{"compound": "CHfNTi₃", "space_group": "Amm2", "system": "substitutional tungsten impurity at the hafnium site, site fraction 1/4", "method": "PBEsol", "substitution energy [eV]": 0.5}
{"compound": "AlKO₆Ti₂(110) slab", "space_group": "Amm2", "system": "slab thickness = 6.4 Å", "method": "r2SCAN", "remark": "doubtful: it includes the strain energy of another functional's geometry", "surface formation energy [J m⁻²]": 1.2}